{"formula": "Ge(110), with one H on each top Ge atom", "case": "etch step (*Ge)(*GeH)2GeF + H2O(g) → (*Ge)(*GeH)GeF(OH) + *GeH2 (H2O breaking the Ge-Ge chain bond), 1.36 nm² cell", "xc": "r2SCAN+rVV10", "remark": "this method missed its lab check on barriers", "reaction barrier measured from the adsorbed initial state [eV]": 1.90, "ΔE‡ measured from the separated reactants [eV]": 1.58, "back-reaction barrier [eV]": 0.90}
{"formula": "GeSi3", "sg": "P-4m2", "case": "Li on Ge's site, an ordered alloy", "xc": "DFT (r2SCAN)", "remark": "may be far off, from a poor partition", "QTAIM charge of the Li atom with the defect in the -2 charge state [e]": 0.81}
{"formula": "Si2N2O", "sg": "Cmc21", "case": "Fe on Si's site, in its lowest form at each charge", "xc": "hybrid DFT (HSE06)", "remark": "the supercell may bias an open shell's anisotropy; not checked against measurements", "∂E^f/∂ε_biax, (001) plane, tensile ε > 0, q = -1, EF = VBM [meV/%]": -182, "formation energy change per unit tensile strain under [100] uniaxial stress, q = -1, EF at the valence band maximum [meV/%]": -95}
{"formula": "zinc-blende GaP", "sg": "F-43m", "case": "Al on Ga's site, neutral", "xc": "DFT (r2SCAN)", "onsite force constant Φii of the aluminum atom along any direction [eV/Å²]": 11.7}
{"formula": "cubic iron", "sg": "Im3̄m", "case": "in tension along [111], other stresses relaxed", "xc": "DFT-PBEsol", "lateral strain ε_lat normal to the plane containing the load axis and [11̄0] at 1% longitudinal tensile strain [%]": -0.3, "lateral strain ε_lat normal to the plane containing the load axis and [11̄0] at 2.5% longitudinal tensile strain [%]": -0.6, "lateral strain ε_lat normal to the plane containing the load axis and [11̄0] at 5% longitudinal tensile strain [%]": -1.2, "lateral strain ε_lat normal to the plane containing the load axis and [11̄0] at 7.5% longitudinal tensile strain [%]": -1.8, "lateral strain ε_lat normal to the plane containing the load axis and [11̄0] at 10% longitudinal tensile strain [%]": -2.3, "lateral strain ε_lat normal to the plane containing the load axis and [11̄0] at 12.5% longitudinal tensile strain [%]": -2.8}
{"formula": "gallium(III) nitride", "case": "substitutional Mo on the Ga site (Mo_Ga), net spin 0 μB at charge +3 and 1 μB at charge +2", "xc": "HISS + one-dimensional multiphonon theory with HSE06 coupling", "remark": "other routes probably dominate; the repulsion is overstated; such values missed their lab check badly, and real capture can be far faster", "direct nonradiative multiphonon hole capture cross section at T = 300 K, initial charge state +2 [cm²]": 3.5e-22}
{"formula": "am-InGaZnO₄", "case": "Ga atom (with a share of the trapped electrons; neighbours O at 1.86, 1.87 and 1.99 Å; nearest metal Zn at 2.34 Å; 3.66 Å from the defect) at interstitial H (charge -1; as a hydroxyl; nearest metals Zn at 2.4 Å, Zn at 2.5 Å, Zn at 2.6 Å, In at 2.6 Å and Ga at 2.8 Å)", "xc": "DFT (r2SCAN)", "remark": "not checked against measurements; a learned potential made the glass; it may ionize in a larger cell; metals trap two of the electrons, and in HSE06 such forms are almost never as stable as charge +1; without the cell's charged background, about 0.2 eV higher per unit of positive charge; with the core hole its sign may differ", "Ga 1s XPS binding energy shift (initial-state approximation) referenced to the mean of all Ga sites in the defect-free film [eV]": -0.23, "defect-induced initial-state shift in the Ga 1s binding energy of the same atom [eV]": -0.26}
{"formula": "bare W(110)", "case": "reaction HfCp(NMe2)3 → C11H22HfN3* + H* (by C-H scission; HfCp(NMe2)3 = (cyclopentadienyl)tris(dimethylamido)hafnium) at a full inhibitor layer of bis(dimethylamino)dimethylsilane (bound by SiMe2(NMe2)2 → SiC4H12N* + C2H6N*; 1.3 per nm²), less one molecule per cell,, 1.48 nm² cell", "xc": "optB88-vdW//r2SCAN+rVV10", "remark": "not checked against measurements", "reaction energy from the separated reactants to the adsorbed products [eV]": -2.04}
{"formula": "Si3N4 on Si(001)", "case": "Si atom (bonded to 4 N at 1.71 to 1.81 Å; 2.4 Å from the defect's centre; 1.6 Å into the amorphous Si3N4 from the interface) at interstitial H (charge +1; 1.5 Å into the amorphous Si3N4 from the interface) in a stack", "xc": "PBEsol ΔSCF on HSE06 geometries", "remark": "atoms' shifts narrowly missed their lab check; one small model of the interface; a final state kept from drawing electrons into an empty level; the frozen core made Si's shifts 12% too large in test molecules; includes this model's interface dipole", "BE(Si 2p) − mean BE(Si 2p inside defect-free Si) [eV]": 3.18, "initial-state part of ΔEB(Si 2p) w.r.t. the mean EB of interior sites in the Si with the defect absent [eV]": 2.11, "final-state contribution to the Si 2p core-level shift relative to the mean line inside defect-free Si [eV]": 1.07}
{"formula": "amorphous In-Ga-Zn oxide (In:Ga:Zn = 2:2:1)", "case": "Zn atom (bonded to 4 O; 2.75 Å from the defect) at interstitial H (charge -1; as H on metal; nearest metals Ga at 1.7 Å, Zn at 1.8 Å, Zn at 2.7 Å, Ga at 3.0 Å and Ga at 3.1 Å)", "xc": "HSE06 on r2SCAN geometries", "remark": "such values missed their lab check; a learned potential made the glass; usually not the lowest form at this charge; the sign means little, as η is near 1", "⁶⁷Zn NQCC (C_Q) [MHz]": -16.4}
{"formula": "the reaction CHCHCHCCH* → CHCHCHC* + CH* on Ni/Si-terminated NiSi(010) (axes b < a < c)", "xc": "harmonic transition-state theory on RPBE//rev-vdW-DF2", "remark": "the surface itself rearranges", "200 °C forward rate constant, log10(k/s⁻¹)": -2.5, "300 °C forward rate constant, log10(k/s⁻¹)": 0.1, "400 °C forward rate constant, log10(k/s⁻¹)": 2.0, "log10(k_rev/s⁻¹) at 300 °C, per site at unit coverages": -2.5}
{"formula": "Hf(OEt)4 adsorbed on 4H-SiC(0001), with one OH on each top Si atom", "case": "coverage 0.56 per nm², reacted: HfC8H21O4 (with H from the surface, on O)", "xc": "HSE06-D3//r2SCAN+rVV10", "remark": "not checked against measurements; an idealized termination; counts from the monomer, though the vapour can be largely dimers; other products may be lower", "reactive adsorption energy from the gas (negative if exothermic) [eV]": -1.83}